Q: What does r²SCAN+U give for Ag6NpCl12 (#148)?
A: The volume is 25.2 Å³/atom.

Task: estimate the r2SCAN result for Hf3Nb2Sn3 (P63/mcm).
Answer: volume 20.8 Å³/atom